Simulation summary

formula; symmetry; system; theory; remark; result; experimental value
LaRa2SbO6; R-3, no. 148; -; r2SCAN; doubtful; static dielectric constant 24.1; -
trichromium silicide (Cr3Si); Pm-3n, no. 223; -; RPA@r2SCAN; -; formation energy -0.29 eV per atom; formation enthalpy -30 kcal/mol, or -0.325 eV/atom (298 K)
WHf4; I4/m, no. 87; -; PET-OMat-S (machine-learned potential); -; "elastic constant C44 35.00 GPa; Poisson's ratio (Hill average) 0.358; longitudinal speed of sound in a polycrystal 3.132 km/s; transverse speed of sound in a polycrystal 1.473 km/s; elastic Debye temperature 178.6 K"; -
ZrBa6S8; Fm-3m, no. 225; -; r2SCAN; -; electron effective mass 0.62 electron masses; -
SiGe4C; Cm, no. 8; -; HSE06; -; formation energy 0.33 eV per atom; -
Nb2Ba2O7; C2/m, no. 12; -; SevenNet-l3i5 (machine-learned potential); -; volume 21.3 Å³ per atom; -
Y2LuLaO6; Pm, no. 6; ε = +1% along [100], all other strain components zero; HSE06; -; theoretical smallest direct gap 5.498 eV; -
Mg6SO3Se2; P1, no. 1; at 6 GPa; HSE06; -; theoretical band gap 4.08 eV; -